DFT results

| Compound | Space group | Method | Mass density [g/cc] | Mean nearest-neighbour (NN) spacing [Å] | Unit-cell edge length a [Å] | Lattice constant c [Å] | Mean distance between the molybdenum site and the 14 closest atoms [Å] |
|---|---|---|---|---|---|---|---|
| tetragonal MoIr2CuAl4 | P4mm | DFT-r2SCAN | 9.865 | 2.591 | 2.958 | 12.54 | 2.862 |